DFT results

Formula & Symmetry & System & Theory & E_vac − E_VBM [eV] \\
\hline
Hg2 Se1 Te1(110) slab & Pmn21 & 12.0 Å thick & HSE06 hybrid DFT & 5.86 \\
Cd2 P4 Sr3(010) slab & C2/m & 4.3 Å thick & HSE06 hybrid DFT & 3.27 \\
Pb4CdTe5 & C2/m & (100) surface, 15.4 Å film & HISS & 4.97 \\
Ag3 K1 Te2(110) slab & C2/m & 8.6 Å thick & TM & 4.07 \\
F8 Ni1 Y2(110) slab & C2/m & 16.5 Å thick & SOGGA & 5.43 \\
Pb2 Se1 Te1(100) slab & Pmn21 & 9.1 Å thick & r2SCAN meta-GGA & 4.75 \\
Al1 As3 B1 Ga1(010) slab & Cm & 9.4 Å thick & r2SCAN meta-GGA & 5.29 \\
Al2 Ga1 N2 P1(11-20) slab & P3m1 & 8.3 Å thick & HSE06 hybrid DFT & 5.12 \\